First-principles data

[ωB97X-D3(BJ)] pre-reactive complex for the protonolysis reaction Ti(NH2)Br3 + NH3 → Ti(NH2)2Br2 + HBr in the gas phase, multiplicity = 1: interatomic distance R(Ti-Br) for the bond cleaved during the reaction = 2.39 angstrom, Mayer bond order (MBO) of the Ti–Br bond cleaved during the reaction = 1.05, interatomic distance R(H-N) for the bond cleaved during the reaction = 1.02 angstrom, Mayer bond order (MBO) of the H–N bond cleaved during the reaction = 0.96, Ti–N separation for the bond created by the reaction = 2.30 angstrom, MBO of the Ti–N bond that forms in the reaction = 0.38
[ωB97X-D3(BJ)] the gas-phase ligand exchange TiH3Br + AlH3 → TiH4 + AlH2Br: internuclear separation of the reacting Ti–Br bond in the first reactant = 2.31 angstrom, first-reactant Mayer bond order for the Ti–Br bond that undergoes reaction = 1.13, Hirshfeld charge of Ti in the first reactant = 0.49 e, length of the aluminum–hydrogen bond that reacts in the second reactant = 1.59 angstrom, Mayer bond order of the reacting Al-H bond in the second reactant = 0.95, Hirshfeld charge of the aluminum atom in the second reactant = 0.49 e